DFT results

At the HSE06 level, the (101) surface of Ir3Si (space group I4/mcm) (8.7 Å film) shows a computed band gap of 0.0 eV.
According to vdW-DF2, F7KTl2 (space group Cmmm) has a computed band gap of 2.1 eV.